DFT results

compound; symmetry; case; method; result
Mo3ReS4Se4; Pmm2; -; PBEsol+DMFT; "maximum long-time d-shell magnetic moment in the paramagnetic phase 0.117 μB; maximum short-time (τ = 0) d-shell moment 1.743 μB"
Hf₂Co₂In; -; thin (100)-oriented layer, about 7 Å thick (on the ordered crystal's own axes); PBEsol+DMFT; "maximum long-time d-shell magnetic moment in the paramagnetic phase 0.221 μB; maximum short-time (τ = 0) d-shell moment 1.436 μB; ratio of the quasiparticle effective mass to the band mass 1.197"